Calculated properties

beta-silicon nitride (P6₃/m), Mg–Hf defect pair (MgSi–HfSi), μ_tot(q = +1) = 1 μB, μ_tot(q = 0) = 0 μB, q = 0 in a metastable atomic configuration by HISS (remark: such values missed their lab check) → Eem^vert (e⁻ capture, initial q = +1) 4.93 eV, vertical photoionisation energy for hole release from charge state +1 1.70 eV